{"compound": "RbHg2BSe4", "space_group": "I222", "method": "r2SCAN+rVV10 shifted to the HSE06 gap", "calculated offset of the absorption onset above the band gap [eV]": 0.41, "photon energy at which the direct absorption coefficient reaches 10 μm⁻¹ [eV]": 2.76, "direct absorption coefficient at 589 nm [per μm]": 1.4, "photovoltaic efficiency limit of a 0.5 μm film from direct optical transitions [%]": 20.5}
{"compound": "V4Co5As5", "space_group": "I-4", "method": "r2SCAN shifted to the HSE06 gap", "calculated offset of the absorption onset above the band gap [eV]": 0.28, "photon energy at which the direct absorption coefficient reaches 10 μm⁻¹ [eV]": 2.15, "direct absorption coefficient at 589 nm [per μm]": 7.6, "photovoltaic efficiency limit of a 0.5 μm film from direct optical transitions [%]": 20.2}
{"compound": "bowieite (dirhodium trisulfide)", "method": "r2SCAN shifted to the HSE06 gap", "calculated offset of the absorption onset above the band gap [eV]": 0.43, "photon energy at which the direct absorption coefficient reaches 10 μm⁻¹ [eV]": 1.86, "direct absorption coefficient at 589 nm [per μm]": 24, "photovoltaic efficiency limit of a 0.5 μm film from direct optical transitions [%]": 22.4}
{"compound": "Li2AgPaSe4", "space_group": "P2/m", "method": "r2SCAN shifted to the HSE06 gap", "calculated offset of the absorption onset above the band gap [eV]": 0.36, "photon energy at which the direct absorption coefficient reaches 10 μm⁻¹ [eV]": 1.76, "direct absorption coefficient at 589 nm [per μm]": 18, "photovoltaic efficiency limit of a 0.5 μm film from direct optical transitions [%]": 26.4}
{"compound": "Rb2TeF7", "space_group": "C2/c", "method": "r2SCAN shifted to the HSE06 gap", "calculated offset of the absorption onset above the band gap [eV]": 0.12, "photon energy at which the direct absorption coefficient reaches 10 μm⁻¹ [eV]": 1.70, "direct absorption coefficient at 589 nm [per μm]": 0.00, "photovoltaic efficiency limit of a 0.5 μm film from direct optical transitions [%]": 4.2}
{"compound": "ordered Zr0.5Ti0.5S2", "space_group": "P2/m", "method": "r2SCAN+rVV10 shifted to the HSE06 gap", "calculated offset of the absorption onset above the band gap [eV]": 0.33, "photon energy at which the direct absorption coefficient reaches 10 μm⁻¹ [eV]": 1.83, "direct absorption coefficient at 589 nm [per μm]": 21, "photovoltaic efficiency limit of a 0.5 μm film from direct optical transitions [%]": 22.1}
{"compound": "Rb2Sr2US6", "space_group": "C2/m", "method": "r2SCAN+rVV10 shifted to the HSE06 gap", "calculated offset of the absorption onset above the band gap [eV]": 0.38, "photon energy at which the direct absorption coefficient reaches 10 μm⁻¹ [eV]": 2.93, "direct absorption coefficient at 589 nm [per μm]": 0.00, "photovoltaic efficiency limit of a 0.5 μm film from direct optical transitions [%]": 7.2}
{"compound": "K3TaPo3Se", "space_group": "R3m", "method": "r2SCAN shifted to the HSE06 gap + spin-orbit coupling", "calculated offset of the absorption onset above the band gap [eV]": 0.03, "photon energy at which the direct absorption coefficient reaches 10 μm⁻¹ [eV]": 1.94, "direct absorption coefficient at 589 nm [per μm]": 13, "photovoltaic efficiency limit of a 0.5 μm film from direct optical transitions [%]": 31.7}
{"compound": "GeIrTe", "space_group": "P21/c", "method": "r2SCAN shifted to the HSE06 gap", "calculated offset of the absorption onset above the band gap [eV]": 0.34, "photon energy at which the direct absorption coefficient reaches 10 μm⁻¹ [eV]": 1.79, "direct absorption coefficient at 589 nm [per μm]": 28, "photovoltaic efficiency limit of a 0.5 μm film from direct optical transitions [%]": 22.2}
{"compound": "Tl2PuI2Br4", "space_group": "Immm", "method": "r2SCAN+rVV10 shifted to the HSE06 gap", "calculated offset of the absorption onset above the band gap [eV]": 0.10, "photon energy at which the direct absorption coefficient reaches 10 μm⁻¹ [eV]": 3.06, "direct absorption coefficient at 589 nm [per μm]": 5.6, "photovoltaic efficiency limit of a 0.5 μm film from direct optical transitions [%]": 25.8}
{"compound": "CsGaSbH", "space_group": "P3m1", "method": "r2SCAN+rVV10 shifted to the HSE06 gap", "calculated offset of the absorption onset above the band gap [eV]": 0.01, "photon energy at which the direct absorption coefficient reaches 10 μm⁻¹ [eV]": 1.74, "direct absorption coefficient at 589 nm [per μm]": 11, "photovoltaic efficiency limit of a 0.5 μm film from direct optical transitions [%]": 33.0}
{"compound": "CaMn2P2", "space_group": "P-3m1", "method": "r2SCAN shifted to the HSE06 gap", "calculated offset of the absorption onset above the band gap [eV]": 0.21, "photon energy at which the direct absorption coefficient reaches 10 μm⁻¹ [eV]": 1.96, "direct absorption coefficient at 589 nm [per μm]": 13, "photovoltaic efficiency limit of a 0.5 μm film from direct optical transitions [%]": 24.7}